Simulation summary

BAs (F-43m, no. 216), uniaxial tension along [111] superimposed on a constant hydrostatic pressure of 8 GPa, other stress components relaxed, stress and strain relative to the hydrostatic state; r²SCAN; strain enthalpy (at 1% tensile strain): 1.6 meV/atom; strain enthalpy (at 2.5% tensile strain): 9.5 meV/atom; strain enthalpy (at 5% tensile strain): 36.5 meV/atom; strain enthalpy (at 7.5% tensile strain): 78.7 meV/atom; strain enthalpy (at 10% tensile strain): 133.4 meV/atom; strain enthalpy (at 12.5% tensile strain): 197.8 meV/atom